Simulation summary

compound, space group, system, functional, remark, result
amorphous In-Zn-O with In:Zn = 1:2, -, "O atom (of a hydroxyl; neighbours Zn at 2.07 Å (which has 5 O), Zn at 2.13 Å (4 O), In at 2.36 Å (6 O); H at 0.968 Å; 0.97 Å from the defect) at interstitial H (charge +1; as a hydroxyl; nearest metals Zn at 2.5 Å, Zn at 2.5 Å, Zn at 2.7 Å, Zn at 2.7 Å and In at 2.8 Å)", HSE06 on r2SCAN geometries, such values missed their lab check; a learned potential made the glass, ¹⁷O quadrupolar coupling constant C_Q -5.96 MHz; electric-field-gradient (EFG) asymmetry η 0.44
1T-PtSe2-monolayer-supported Pt2 cluster, -, "lowest-energy structure found, unreacted with the surface", HSE06+D3(BJ)//r2SCAN+rVV10, the same calculation in r2SCAN+rVV10 missed its lab check; rests on an intact structure that is metastable against reacting with the surface, "binding energy per atom relative to isolated adatoms (positive = bound) 0.35 eV; binding energy of one atom to the rest of the adsorbed cluster, relative to an isolated adatom (positive if bound) 0.70 eV; average energy per atom needed to remove all atoms of the cluster from the surface to vacuum as free atoms 3.27 eV"
amorphous In-Ga-Zn oxide (In:Ga:Zn = 2:1:1), -, "In atom (with a share of the trapped electrons; neighbours O at 2.14, 2.23, 2.23 and 2.54 Å; nearest metal Ga at 2.80 Å; 1.75 Å from the defect) at an O vacancy with one H 2.1 Å away (charge -1; as H on metal; the missing O was bonded to 2 In and 1 Ga; the metals nearest to the vacant site are Ga at 1.5 Å, In at 1.7 Å, In at 2.3 Å, Ga at 3.8 Å and In at 3.9 Å)", r²SCAN, "such values missed their lab check, which had only other elements; a learned potential made the glass; metals trap two of the electrons, and in HSE06 such forms are almost never as stable as charge +1", C_Q (e²qQ/h) of ¹¹⁵In -367 MHz; electric-field-gradient (EFG) asymmetry η 0.32
amorphous In-Ga-Zn-O (In:Ga:Zn = 1:1:2), -, "In atom (neighbours O at 2.07, 2.11, 2.14, 2.15 and 2.35 Å; nearest metal Zn at 3.04 Å; 4.22 Å from the defect) at an O vacancy holding one H (charge 0; as H on metal; the missing O was bonded to 1 In, 1 Ga and 1 Zn; nearest metals In at 2.0 Å, Zn at 2.2 Å, Ga at 2.4 Å, Zn at 3.1 Å and Zn at 3.2 Å)", LAK on r2SCAN geometries, not checked against measurements; a learned potential made the glass; it may ionize in a larger cell; the isotropic part lacks core polarization; this form is never the stable one in HSE06, ¹¹⁵In Fermi contact hyperfine coupling 91.0 MHz; ¹¹⁵In HFCC (smallest-magnitude principal component) 86.0 MHz; intermediate-magnitude principal value of the ¹¹⁵In hyperfine tensor 87.0 MHz; largest-magnitude principal value of the ¹¹⁵In hyperfine tensor 99.0 MHz
wet chemical oxidation of the Si-Si bond in silicon (cluster model Si(SiH3)(OH)2-SiH3) by aqueous ClO⁻, -, "one-step oxidation, [etchant] = 1 M, 3 extra explicit H2O", r2SCAN-D4/SMD//B3LYP-D4, "this method missed its lab check; the change with temperature is unreliable; only the oxidant's O transfer was searched, and its Cl transfer may be much faster", base-10 logarithm of the per-bond Eyring rate in s⁻¹ at 80 °C and an etchant concentration of 1 mol L⁻¹ 5.3
HF attack on a Si(OH)F2-OSiH3 cluster representing SiO2 with Si–O bond rupture in aqueous medium, -, "plus 2 explicit H2O, etchant conc. 1 M, proceeding associatively", ωB97M-V/C-PCM//B3LYP-D4, "this method missed its lab check; in ωB97M-V/SMD it lies below a neighboring minimum, so is no barrier from that side", G(TS2) − G(separated reactants) for H transfer at 25 °C 33.3 kJ/mol
"Ag on an interfacial Si site (coincidence interface, Si-terminated CoSi2(111) / Ta-terminated WC-type TaN(0001))", -, "solute coverage 1 atom per 0.86 nm², 7:12 coincidence cell, 10.9° rotation, TaN strained -2.2% and -2.2%", GGA-PBEsol, "the same calculation in r2SCAN missed its lab check; an idealized interface, with no sites tried inside the TaN; the conductor would break within itself first", "change in ideal work of separation per segregant atom, Rice-Wang thermodynamic model, segregant on the CoSi2 fracture surface (negative if embrittling) -0.19 eV"
α-Al2O3, -, "La_Al-C_Al pair, charge 0, spin 1/2, about C1 symmetry, nucleus: O with 1 C at 1.42 Å and 3 Al at 1.90 to 2.11 Å, 1.42 Å from the atom with the most spin", r2SCAN on HSE06 geometries, in a test radical the isotropic part was over 25% off the all-electron value, a_iso(¹⁷O) -43.3 MHz; ¹⁷O anisotropic HFCC A_aniso (A∥ = A_iso + 2A_aniso) -10.9 MHz
reaction MoH2Cp2(g) + 6 O3(g) → Mo(s) + 8 CO2(g) + 2 CO(g) + 6 H2(g), -, -, CCSD(T) with measured sublimation enthalpies, -, ΔH_rxn(298 K) -46.90 eV
ordered Mg0.25Zn0.75Se, P-43m, "Hf_Mg defect, atomically ordered alloy", r²SCAN, -, "shortest Hf–Se bond length, q = +2 2.54 Å; off-center displacement of Hf (charge state +2) 0.01 Å; shortest Hf–Se bond length, q = +1 2.57 Å; off-center displacement of Hf (charge state +1) 0.00 Å"
reaction Hf(N(CH3)2)3(NH3)* → Hf(HN(CH3)2)(N(CH3)2)2(NH2)* on Hf/N-terminated HfN(100), -, -, r2SCAN+rVV10//rev-vdW-DF2, the same calculation in rev-vdW-DF2 missed its lab check, barrier height from the adsorbed reactant to the transition state 0.94 eV
HfF4 in the amorphous phase, -, "ligand transfer F* + HBr → Br* + HF, which hands Br to a top Hf atom (originally bonded to 6 F), simulation cell with a 1.39 nm² cross-section parallel to the surface", RPBE//r2SCAN+rVV10, r2SCAN+rVV10 missed its lab check on barriers; one site of one small amorphous model, "E(TS) − E(adsorbed state) 0.53 eV; energy of the TS referenced to the separated reactants 0.69 eV; activation energy of the reverse reaction, measured from the adsorbed products 0.17 eV; overall energy barrier, desorption included (largest energy rise from any state to any later state) 0.69 eV"